Task: estimate the DFT-r2SCAN result for Ti6NiP2 (space group P-62m).
Answer: Vzz(Ni) 7.56 ×10²¹ V/m², Ni quadrupolar asymmetry parameter ηQ 0.00, modulus of the nickel nuclear quadrupole coupling e²Qq/h 29.6 MHz, frequency of the uppermost Ni NQR line 14.8 MHz, Vzz(P) 0.74 ×10²¹ V/m² and P quadrupolar asymmetry parameter ηQ 0.00

Task: estimate the r2SCAN+rVV10 result for Cs2Na2NpS4 (space group C2/m).
Answer: effective electron mass in the b direction 3.2 m₀ and me* (19° from c*) 32 m₀

Q: What does r2SCAN shifted to the HSE06 gap+SOC give for PbUO4 (space group Pbcm)?
A: The na(589 nm) is 2.37, the refractive index for 589 nm light polarised parallel to the b-axis is 2.33 and the c-axis refractive index at 589 nm is 2.27.

Task: estimate the DFT-r2SCAN result for MgVIr2 (space group P4/mmm).
Answer: heat of formation -0.54 eV atom⁻¹

Task: estimate the DFT-r2SCAN result for HfGa (space group Cmcm).
Answer: theoretical band gap in the presence of spin-orbit coupling 0.00 eV

Task: estimate the DFT-r2SCAN result for NaCo5S8 (space group C2/m).
Answer: hole effective mass at 13° from [10−1] 0.54 m₀, effective hole mass parallel to b 2.2 m₀ and hole effective mass at 29° from [101] 5.9 m₀

Task: estimate the r2SCAN shifted to the HSE06 gap result for Eu(OH)F (space group C2/m).
Answer: principal refractive index at 589 nm (33° from a) 2.01, refractive index n for 589 nm light polarised at 48° to the c axis 2.21 and refractive index for 589 nm light polarised parallel to the b-axis 2.21

Task: estimate the DFT-r2SCAN result for Ti6NbZn (space group P4/mmm).
Answer: modulus of the zinc nuclear quadrupole coupling e²Qq/h 5.17 MHz and frequency of the uppermost Zn NQR line 1.55 MHz

Task: estimate the r2SCAN+rVV10 shifted to the HSE06 gap result for C18H17FO4 (space group P-1).
Answer: refractive index at 589 nm for light polarized at 48° to b 1.58, principal refractive index at 589 nm (30° from a) 1.96 and refractive index n for 589 nm light polarised at 42° to the c axis 2.78

Q: What does r2SCAN+rVV10 give for Hg2CdBr6 (space group C2/m)?
A: The heat of formation is -0.68 eV atom⁻¹.

Task: estimate the DFT-r2SCAN result for Ti2Pd9Ge (space group P4/mmm).
Answer: avg. Bader vol. (Ti) 9.5 Å^3, avg. Bader vol. (Pd) 16.0 Å^3 and avg. Bader vol. (Ge) 13.9 Å^3

Task: estimate the DFT-r2SCAN result for SrAu2S4 (space group I41/a).
Answer: theoretical smallest direct band-gap energy Eg,dir 1.04 eV and theoretical band gap in the presence of spin-orbit coupling 0.96 eV

Q: What does DFT-r2SCAN give for RbGd(SeO4)2 (space group C2/m)?
A: The magnetization M is 0.58 μB per atom.

Task: estimate the r2SCAN+SOC result for La4AsP2N (space group Cmcm).
Answer: valence-band spin splitting 0.00 meV, valence-band spin-splitting constant 0.00 eV Å, spin splitting of the conduction band 0.00 meV and spin-splitting parameter α of the conduction band 0.00 eV Å

Q: What does DFT-r2SCAN give for MgAg5Al2 (space group I4/mmm)?
A: The mean atoms-in-molecules (AIM) charge on Mg is 1.59 e, the mean atoms-in-molecules (AIM) charge on Ag is -0.70 e and the mean atoms-in-molecules (AIM) charge on Al is 0.97 e.

Task: estimate the DFT-r2SCAN result for Pd5Au2Ga (space group I4/mmm).
Answer: magnetization M 0.05 μB per atom